Simulation summary

Crystal & Symmetry & Theory & ρλ along the worst axis [×10⁻¹⁶ Ω m²] \\
\hline
Sr3Al4 & Cmcm & r2SCAN meta-GGA & 102 \\